Simulation summary

CSi2 (space group P3m1); PBE; density of states N(E) averaged over approximately E<sub>F</sub> ± 0.2 eV: 0.183 states/eV per atom
Cu2Ag3Sn (space group Amm2), at 1.5 GPa; r2SCAN; density of states N(E) averaged over approximately E<sub>F</sub> ± 0.2 eV: 0.261 states/eV per atom
rock-salt silver fluoride; PBEsol (remark: doubtful); density of states N(E) averaged over approximately E<sub>F</sub> ± 0.2 eV: 0.239 states/eV per atom
CrGaP (space group No. 189), uniaxial [1-100] strain of +1.6%, laterally clamped; PBE; density of states N(E) averaged over approximately E<sub>F</sub> ± 0.2 eV: 0.710 states/eV per atom; degree of spin polarisation around E<sub>F</sub>: -1.42 %; maximum local spin moment: 1.118 Bohr magnetons
InNi<sub>2</sub>Sb (space group No. 51); LDA; density of states N(E) averaged over approximately E<sub>F</sub> ± 0.2 eV: 0.423 states/eV per atom
Ni<sub>4</sub>CuY (space group No. 65); PBEsol; density of states N(E) averaged over approximately E<sub>F</sub> ± 0.2 eV: 0.922 states/eV per atom
PtCuTi (space group F-43m); PBE; density of states N(E) averaged over approximately E<sub>F</sub> ± 0.2 eV: 1.254 states/eV per atom; mean magnitude of the group velocity on the Fermi surface: 2.875 10⁵ m/s; degree of spin polarisation around E<sub>F</sub>: 17.23 %; maximum local spin moment: 0.508 Bohr magnetons
Bi<sub>2</sub>CuNi<sub>3</sub> (space group No. 187), using the Ni<sub>3</sub>CuIn<sub>2</sub> cell parameters; r2SCAN; density of states N(E) averaged over approximately E<sub>F</sub> ± 0.2 eV: 0.518 states/eV per atom